- LiP3H2 (Pna2_1): r2SCAN meta-GGA volume 16.8 Å³/atom
- BeZnTe2 (I-42d): r2SCANh computed least direct gap 2.96 eV, density 5.39 g/cm³, energy above competing phases 8 meV/atom
- Be2Cu2Ni (P4/mbm), (210) surface plane, no spin: r2SCAN meta-GGA work function 4.74 eV
- anti-Ruddlesden–Popper Ca4As2O (I4/mmm): r2SCAN+rVV10 formation energy -1.98 eV/atom
- GaPt2CsSe6 (P2/m): r2SCAN+rVV10 bulk modulus 24 GPa
- ordered Cd1.5Zn3.5Cl8 (P2_1/m): r2SCAN+rVV10 density 3.61 g/cm³, energy above competing phases 34 meV/atom, cohesive energy 2.70 eV/atom
- Ca4P2O (I-42d): r2SCAN+rVV10 density 2.55 g/cm³, energy above competing phases 224 meV/atom, cohesive energy 4.39 eV/atom
- Sr2PI (R-3m), Na atom occupying a Sr lattice site: r2SCAN, against HSE06's band edges defect's donor level, below the conduction-band bottom 2.05 eV, defect's acceptor level, above the valence-band top 0.69 eV, defect's deepest level, from the nearer band edge 0.69 eV, peak of the defect's emission 1.30 eV, defect's classical barrier to capture 1.24 eV
- RuZn3I8 (P6_3mc), Li atom occupying a Zn lattice site: r2SCAN+rVV10, against HSE06's band edges defect's acceptor level, above the valence-band top 0.79 eV, defect's deepest level, from the nearer band edge 0.79 eV, peak energy of the acceptor's emission 1.57 eV, defect's classical barrier to capture 3.74 eV
- Cu7V6Mg (C2/m): r2SCAN meta-GGA volume 12.9 Å³/atom
- InTlF4 (P2_1/m): derived from HSE06, and from the study of self-trapping (r2SCAN+rVV10, with the carrier's self-interaction removed), with any spin-orbit correction computed band gap, with any spin-orbit shift, less the depth of the self-trapped hole's level 1.82 eV
- Hf6MgN3S6 (P-31m), (2-1-12) surface plane: r2SCAN meta-GGA surface energy 0.75 J/m2
- orthorhombic triiron boride, (021) surface plane: r2SCAN meta-GGA surface energy 2.74 J/m2
- MgBa3Si2O8 (P-3m1): r2SCAN meta-GGA magnetic moment 0.00 μB/atom
- Nb3Ti5N10 (Amm2): r2SCAN meta-GGA shear modulus 172 GPa, Young's modulus 425 GPa
- SnPd2Ba4O8 (Immm): HSE06 hybrid DFT computed band gap 1.56 eV